Calculated properties

According to r2SCAN+rVV10, Ba₆SbSe₄ in Cmcm has an electrons per atom (filled shells, Se 4p) of 5.5 and a band centre from the Fermi level (filled shells, Se 4p) of -3.37 eV.
According to DFT (r2SCAN), Rh5Pt in P4/mmm has an electrons per atom (filled shells, Rh 4d) of 8.1, a band centre from the Fermi level (filled shells, Rh 4d) of -3.10 eV, an electrons per atom (filled shells, Pt 5d) of 8.8 and a band centre from the Fermi level (filled shells, Pt 5d) of -3.87 eV.
At the DFT (r2SCAN) level, Y3Mg3Pd2Zn in P-62m shows an electrons per atom (filled shells, Y 4d) of 2.2, a band centre from the Fermi level (filled shells, Y 4d) of -1.84 eV, an electrons per atom (filled shells, Pd 4d) of 9.4, a band centre from the Fermi level (filled shells, Pd 4d) of -3.36 eV, an electrons per atom (filled shells, Zn 3d) of 10 and a band centre from the Fermi level (filled shells, Zn 3d) of -7.54 eV.
At the DFT (r2SCAN) level, GaIrNb₁₄ in Cmmm shows an electrons per atom (filled shells, Nb 4d) of 4.2, a band centre from the Fermi level (filled shells, Nb 4d) of -1.82 eV, an electrons per atom (filled shells, Ir 5d) of 7.8, a band centre from the Fermi level (filled shells, Ir 5d) of -3.59 eV, an electrons per atom (filled shells, Ga 4s) of 1.1 and a band centre from the Fermi level (filled shells, Ga 4s) of -7.17 eV.
At the DFT (r2SCAN) level, MnO₆PdRh in P3̄1c shows an electrons per atom (filled shells, Mn 3d) of 4.9, a band centre from the Fermi level (filled shells, Mn 3d) of -3.92 eV, an electrons per atom (filled shells, Pd 4d) of 7.8, a band centre from the Fermi level (filled shells, Pd 4d) of -4.60 eV, an electrons per atom (filled shells, Rh 4d) of 6.9 and a band centre from the Fermi level (filled shells, Rh 4d) of -3.59 eV.
According to DFT (r2SCAN), NiPdPt₄ in P4/mmm has an electrons per atom (filled shells, Ni 3d) of 8.7, a band centre from the Fermi level (filled shells, Ni 3d) of -2.28 eV, an electrons per atom (filled shells, Pd 4d) of 9.2, a band centre from the Fermi level (filled shells, Pd 4d) of -2.80 eV, an electrons per atom (filled shells, Pt 5d) of 9.0 and a band centre from the Fermi level (filled shells, Pt 5d) of -3.34 eV.
According to DFT (r2SCAN), BaPdPt2 in R-3m has an electrons per atom (filled shells, Ba 5p) of 6.0, a band centre from the Fermi level (filled shells, Ba 5p) of -13.08 eV, an electrons per atom (filled shells, Pd 4d) of 9.4, a band centre from the Fermi level (filled shells, Pd 4d) of -2.49 eV, an electrons per atom (filled shells, Pt 5d) of 9.1 and a band centre from the Fermi level (filled shells, Pt 5d) of -2.84 eV.
According to DFT (r2SCAN), AlBaGa in Cm has an electrons per atom (filled shells, Al 3p) of 2.5 and a band centre from the Fermi level (filled shells, Al 3p) of -2.41 eV.
At the r2SCAN+rVV10 level, Bi₄La₂Zn in P4̄m2 shows an electrons per atom (filled shells, La 5d) of 2.2, an electrons per atom (filled shells, La 4f) of 0.2, a band centre from the Fermi level (filled shells, La 4f) of -1.26 eV, an electrons per atom (filled shells, Zn 3d) of 9.9, a band centre from the Fermi level (filled shells, Zn 3d) of -7.73 eV and an electrons per atom (filled shells, Bi 6s) of 1.7.
According to r2SCAN+rVV10, Rb2TiCl4F2 in C2/m has an electrons per atom (filled shells, F 2p) of 5.5 and a band centre from the valence band top (filled shells, F 2p) of -3.48 eV.
At the r2SCAN+rVV10 level, U(HPO3)2 in P-3m1 shows an electrons per atom (filled shells, P 3p) of 1.4, a band centre from the valence band top (filled shells, P 3p) of -7.65 eV, an electrons per atom (filled shells, O 2p) of 4.9 and a band centre from the valence band top (filled shells, O 2p) of -5.08 eV.
According to r2SCAN+rVV10, C₂H₂BNF₄ in P2₁ has an electrons per atom (filled shells, C 2p) of 2.6, a band centre from the valence band top (filled shells, C 2p) of -4.11 eV, an electrons per atom (filled shells, H 1s) of 0.7, a band centre from the valence band top (filled shells, H 1s) of -4.46 eV, an electrons per atom (filled shells, B 2p) of 0.9 and a band centre from the valence band top (filled shells, B 2p) of -5.10 eV.